Simulation summary

one Br atom on free-standing graphene with a four-atom hole (one C and its three neighbours) whose 6 rim atoms each carry one H
functional: r²SCAN+rVV10
remark: the atom probably desorbs more easily than it passes
ΔZPE (transition state minus adsorbed state) for passage through the sheet: 0.02 eV

single Si atom on pristine freestanding graphene
functional: r²SCAN+rVV10
remark: bonds of the sheet break open; the atom probably desorbs more easily than it passes; assumes that the spin changes freely
ΔZPE (transition state minus adsorbed state) for passage through the sheet: 0.03 eV